First-principles data

According to TASK on r2SCAN geometries, 4H-SiC (P63mc) doped with tellurium to 3.0×10²¹ cm⁻³ (6.25% of the silicon sites) (periodic neutral impurity centers of C1h symmetry, pseudo-cubic site with a first shell of 4 C, pristine r2SCAN lattice vectors, non-SOC calculation) (remark: not checked against measurements; its carriers are neither clearly free nor bound) has a calculated mean energy of the Te p level in the gap (above the valence band edge) of 2.34 eV, a calculated bottom of the Te p level in the gap (above the valence band edge) of 1.57 eV, a calculated top of the Te p level in the gap (above the valence band edge) of 2.83 eV, an electron occupancy of the Te p-derived defect level in the gap of 92 % and a share on Te of the Te p level in the gap of 35 %.
According to LAK on r2SCAN geometries, SiC (polytype 4H, P63mc) with 3.8×10²⁰ cm⁻³ of Te impurities at 0.781% occupancy of the Si sublattice (periodic neutral impurity centers of 3m symmetry, hexagonal site with a first shell of 4 C, pristine r2SCAN lattice vectors, non-SOC calculation) (remark: not checked against measurements; another form is close in energy, and other methods may prefer it) has a calculated mean energy of the Te p level in the gap (above the valence band edge) of 2.02 eV, a calculated bottom of the Te p level in the gap (above the valence band edge) of 1.80 eV, a calculated top of the Te p level in the gap (above the valence band edge) of 2.13 eV, an electron occupancy of the Te p-derived defect level in the gap of 100 % and a share on Te of the Te p level in the gap of 34 %.